DFT results

## ruthenium (space group No. 194), Mo_Ru + O_i defect complex, 96-site supercell, 3.12 Å apart, sharing 2 host neighbours, O beside 4 Ru
r2SCAN meta-GGA results
remark: not checked against measurements
binding energy (positive for attraction): -0.040 eV

## molybdenum (space group No. 229), Cl_Mo + H_i defect complex, 108-site supercell, 2.17 Å apart, sharing no host neighbours, H beside 3 Mo
PBEsol on rescaled r2SCAN geometries results
remark: not checked against measurements
binding energy (positive for attraction): 0.440 eV